rev-vdW-DF2 predicts that CO2 adsorbed on Si-terminated NiSi2(111) has a shortest O–Si bond length between adsorbate and surface of 1.75 angstrom, a shortest C–Ni bond length between adsorbate and surface of 1.99 angstrom, a shortest C–Si bond length between adsorbate and surface of 2.00 angstrom and a length of the O–C bond in the adsorbed state of 1.39 angstrom.